formula; space group; case; theory; remark; result
Co2Ag; I4/mmm, No. 139; -; r2SCAN; doubtful: it relaxed to a cell whose proportions differ from the given one's by over 8%; bulk modulus 143 GPa
Sn2GeC; P-6m2; -; PET-OMAD-S (machine-learned potential); without LO-TO splitting; highest zone-center phonon 782 cm-1
CuAlTe2; I-42d, No. 122; -1.5% [001] uniaxial strain; PBEsol; -; volume 26.8 Å³/atom
Co2Pt2Ni3; C2/m, No. 12; +1.6% [010] uniaxial strain; PBEsol; -; "density of states within about 0.2 eV of the Fermi level 1.072 states/eV per atom; spin polarisation near the Fermi level -68.34 %; largest spin moment on one atom 1.819 μB; energy relative to the unstrained cell 1.687 meV/atom; uniaxial stress, positive in tension 2.808 GPa"